reidite-type HfSiO4(001) surface, film thickness 10.5 Å; HSE06@PBE; theoretical direct band gap: 6.655 eV
trigonal Mg3Sb2, neutral Mg vacancy (V_Mg) (6-fold site), 45-atom supercell, Mg-rich conditions; PBE (remark: doubtful: it includes the strain energy of another functional's geometry); energy of formation: 1.43 eV